DFT results

| Formula | Space group | System | experiment | Theory | Remark | Result |
|---|---|---|---|---|---|---|
| lead(II,IV) oxide | Pbam | - | Pb3O4 (red lead, P42/mbc): band gap = 2.25 eV | HSE06 hybrid DFT | - | computed widest band gap in the vicinity of the Fermi level 1.900 eV; computed energy of the lowest unoccupied state relative to the highest occupied state 1.900 eV |
| Zr₄CoPt (101) | P4/mcc | 8.3 Å thick layer | - | GGA-PBEsol | - | E_vac − EF 3.68 eV |
| HfTi₂C₂N (110) | I4mm | 8.8 Å thick layer | - | GGA-PBEsol | - | E_vac − EF 3.72 eV |
| Hf₂TiSnS₈ | P3m1 | neutral antisite titanium on the hafnium sublattice (site 1 of 2), 36-atom host supercell, chemical potentials taken from the elemental phases | - | DFT-LDA | doubtful: it includes the strain energy of another functional's geometry | defect formation enthalpy ΔHf 0.98 eV |
| ordered Cd₀.₂₅Zn₀.₇₅S (010) | Cm | 5.8 Å thick layer | - | r2SCAN meta-GGA | - | VBM depth below vacuum 6.38 eV |
| Rh₃Ni₅ | I-4m2 | neutral nickel vacancy (next to 6 Ni and 6 Rh), Rh-rich limit, 32-atom supercell | - | r2SCAN meta-GGA | - | defect formation enthalpy ΔHf 1.65 eV |
| WVO4 | Pbcn | - | - | r2SCAN meta-GGA | not the ground state | mean atomic volume 10.5 Å³ per atom |
| Mn2GeI6 | - | neutral Mn vacancy in a sheet, 36-atom cell | - | r2SCAN meta-GGA | not the ground state | E_vac − EF 6.03 eV |
| wolframite-type scandium tantalate | P2/c | platinum substituting for scandium, site fraction 1/4 | - | HSE06 hybrid DFT | - | computed widest band gap in the vicinity of the Fermi level 1.413 eV; computed energy of the lowest unoccupied state relative to the highest occupied state 1.413 eV; net spin magnetic moment per cell 1 μB; largest local magnetic moment (spin contribution) 0.591 μB |
| MnRh₆Al₅ | Cmmm | - | - | MACE-MPA-0 (machine-learned potential) | without LO-TO splitting | highest-frequency Γ mode without LO–TO splitting 357 cm-1 |
| ordered TaW₀.₈Mo₀.₂ (110) | P4/mmm | 9.1 Å thick layer | - | r2SCAN meta-GGA | - | average nearest-neighbor distance 2.739 Å; distance between the top and bottom atomic planes of the slab 6.795 Å; smallest interatomic separation 2.726 Å |
| MnPdTe₄ | - | (010) thin film, ~8 Å slab cut parallel to {11-20} of the hexagonal parent structure, with Ni occupying the outermost Mn sites | - | GGA-PBEsol | - | average nearest-neighbor distance 2.556 Å; vertical height h between the lowest and highest atoms 5.780 Å; substituent–host NN distance in the slab 2.437 Å |
| MgZr3Co2 | P4/mmm | (110) surface, 6.5 Å film | - | r2SCAN meta-GGA | doubtful | E_vac − EF 3.72 eV |
| HfOsP | P31m | arsenic substituting for phosphorus (next to 6 Hf and 3 Os), site fraction 1/9 | - | GGA-PBEsol | - | density of states within about 0.4 eV of the Fermi energy 0.447 states/eV per atom |
| beta-Mn-type Mo₃Co₂N | - | neutral molybdenum vacancy, 24-atom supercell | - | PBEsol+DMFT | - | largest lasting magnetic moment of any d shell in the paramagnetic regime 0.664 μB; max. instantaneous d moment 1.782 μB |
| LaAuO3 | P21/m | neutral La-on-Au antisite, 30-atom cell, from the pure elements | - | BLYP | doubtful: it includes the strain energy of another functional's geometry | defect formation enthalpy ΔHf -6.46 eV |